{"formula": "Sc2AsPO8", "sg": "I-4m2", "xc": "GGA-PBE", "length of lattice vector a [Å]": 6.751, "cell length c [Å]": 5.989}
{"formula": "TiS2", "sg": "P63/mmc", "xc": "PBE+D3(BJ)", "length of lattice vector a [Å]": 3.309, "cell length c [Å]": 11.58, "theoretical density [g/cm^3]": 3.387, "average nearest-neighbour interatomic distance [Å]": 2.428, "average interlayer distance d [Å]": 5.790, "measured": "TiS2 (P-3m1): density 3.22 g/cm³ (approximate)"}
{"formula": "MoN (molybdenum mononitride)", "sg": "I4/mmm", "xc": "GGA-PBE", "length of lattice vector a [Å]": 2.853, "cell length c [Å]": 11.89, "theoretical density [g/cm^3]": 7.542, "average nearest-neighbour interatomic distance [Å]": 2.082, "minimum interatomic distance [Å]": 2.082, "measured": "MoN (hexagonal): density 9.2 g/cm³ (298 K)"}
{"formula": "Cd3Hg2Te5", "sg": "Cm", "case": "As substituting for Te (site 4 of 5), 1 in 15", "xc": "GGA-PBE", "length of lattice vector a [Å]": 8.085, "lattice parameter b [Å]": 4.667, "cell length c [Å]": 19.21, "avg. dopant–NN distance (4 neighbors) [Å]": 2.625, "ΔV/V (per-atom volumes) [%]": -1.929}
{"formula": "Cu2In2S3Se", "sg": "C2", "case": "substitutional Cl on the S site (site 1 of 2), on 1 of 12 sublattice sites", "xc": "GGA-PBEsol", "length of lattice vector a [Å]": 12.58, "lattice parameter b [Å]": 5.576, "cell length c [Å]": 5.580, "avg. dopant–NN distance (4 neighbors) [Å]": 2.688, "ΔV/V (per-atom volumes) [%]": 1.992}
{"formula": "W2MoSi6", "sg": "C222", "xc": "GGA-PBEsol", "length of lattice vector a [Å]": 4.580, "lattice parameter b [Å]": 7.941, "cell length c [Å]": 6.597, "theoretical density [g/cm^3]": 8.751, "average nearest-neighbour interatomic distance [Å]": 2.558, "minimum interatomic distance [Å]": 2.551}
{"formula": "rock-salt tin selenide", "sg": "Fm-3m", "case": "substitutional Sb on the Sn site, on 1 of 16 sublattice sites", "xc": "GGA-PBE", "length of lattice vector a [Å]": 6.062, "avg. dopant–NN distance (6 neighbors) [Å]": 2.991, "ΔV/V (per-atom volumes) [%]": 0.294}
{"formula": "Ga3Al2PAs4", "sg": "R3m", "xc": "r²SCAN", "length of lattice vector a [Å]": 3.980, "cell length c [Å]": 48.74}
{"formula": "InGaAl2Sb4", "sg": "Cm", "xc": "r²SCAN", "length of lattice vector a [Å]": 14.66, "lattice parameter b [Å]": 4.428, "cell length c [Å]": 7.676, "lattice angle β of the conventional cell [degrees]": 99.98}
{"formula": "TiSi2O6", "sg": "C222", "case": "substitutional Hf on the Ti site, on 1 of 4 sublattice sites", "xc": "GGA-PBEsol", "length of lattice vector a [Å]": 5.178, "lattice parameter b [Å]": 9.554, "cell length c [Å]": 5.882, "avg. dopant–NN distance (4 neighbors) [Å]": 1.937, "ΔV/V (per-atom volumes) [%]": 1.799}
{"formula": "GeSb2Se2Te2", "sg": "R3m", "case": "substitutional Cl on the Se site (6-fold site), on 1 of 8 sublattice sites", "xc": "rev-vdW-DF2", "length of lattice vector a [Å]": 4.166, "cell length c [Å]": 39.99, "avg. dopant–NN distance (6 neighbors) [Å]": 3.081, "ΔV/V (per-atom volumes) [%]": 0.505}
{"formula": "Ga3AlO6", "sg": "R3", "case": "substitutional Pb on the Al site, on 1 of 4 sublattice sites", "xc": "GGA-PBE", "length of lattice vector a [Å]": 5.086, "cell length c [Å]": 13.71, "avg. dopant–NN distance (6 neighbors) [Å]": 2.277, "ΔV/V (per-atom volumes) [%]": 4.988}